DFT results

With r²SCAN+rVV10//rev-vdW-DF2, we obtain for the reaction PO* → O* + P* on Ir(111) (remark: not checked against measurements) a reaction energy relative to isolated adsorbed species, without coadsorbate interactions of 0.31 eV.
Calculations on the dissociation of adsorbed hfac into CF3C(O)CC(CF3)O* and H* on Rh(211) (hfac: hexafluoroacetylacetonate) with RPBE//rev-vdW-DF2 (remark: not checked against measurements) yield a reaction energy relative to isolated adsorbed species, without coadsorbate interactions of 0.56 eV.